Calculated properties

Calculations on TaSnSe2 (tantalum tin selenide) [P-6m2] (-0.75% uniaxial deformation along [1-100]) with r2SCAN (remark: without LO-TO splitting) yield an ω_max(Γ) of 279 cm-1. Calculations on Ti3Zn2Ga [P4/mmm] (-1.5% biaxial strain in the (001) plane) with PET-OMat-S (machine-learned potential) (remark: without LO-TO splitting) yield an ω_max(Γ) of 251 cm-1. With r2SCAN, we obtain for Cu2InGaO4 (copper indium gallium oxide) [C2/m] (remark: without LO-TO splitting) an ω_max(Γ) of 699 cm-1. Calculations on CsCl-type RuAl with PET-MAD-S 1.6 (machine-learned potential) (remark: without LO-TO splitting) yield an ω_max(Γ) of 320 cm-1. With PBEsol, we obtain for Pb2SnSSe2 [P-3m1] (+2% biaxial (10-10) strain at constant perpendicular cell length) (remark: without LO-TO splitting) an ω_max(Γ) of 194 cm-1. With BLYP, we obtain for Ca2LaS3 (calcium lanthanum sulfide) [P-3m1] (remark: without LO-TO splitting) an ω_max(Γ) of 283 cm-1. Calculations on the Mg-Sc-Ni compound Mg2Sc2Ni [I4/mmm] with MACE-MPA-0 (machine-learned potential) (remark: without LO-TO splitting) yield an ω_max(Γ) of 241 cm-1. Calculations on Sc2SnTe4 (scandium tin telluride) [Cmmm] with r2SCAN (remark: without LO-TO splitting) yield an ω_max(Γ) of 214 cm-1. With rVV10, we obtain for ordered WSe1.25Te0.75 [P3m1] (remark: without LO-TO splitting) an ω_max(Γ) of 280 cm-1. With HSE06, we obtain for FeSi2 [Fm-3m] (+3.6% biaxial strain in the (001) plane) (remark: without LO-TO splitting) an ω_max(Γ) of 345 cm-1. Calculations on half-Heusler HfPtGe [F-43m] with r2SCAN (remark: without LO-TO splitting) yield an ω_max(Γ) of 182 cm-1. Calculations on TiBiS2 (titanium bismuth sulfide) [P-6m2] (sheared by +3.6% between the [11-20] and [0001] axes) with PET-OMat-S (machine-learned potential) (remark: without LO-TO splitting) yield an ω_max(Γ) of 373 cm-1. With r2SCAN+D3(BJ), we obtain for Sr2SnI6 (strontium tin iodide) [C2/m] ((001)-plane biaxial strain: -1.5%) (remark: without LO-TO splitting) an ω_max(Γ) of 149 cm-1. Calculations on TiMnRhSi [F-43m] with r2SCAN (remark: without LO-TO splitting) yield an ω_max(Γ) of 312 cm-1. Calculations on ordered Mg0.6Zn0.4Se [I-4m2] with PBEsol (remark: without LO-TO splitting) yield an ω_max(Γ) of 338 cm-1. With HSE12+SOC, we obtain for CdZn3Te4 [P-4m2] (remark: without LO-TO splitting) an ω_max(Γ) of 194 cm-1.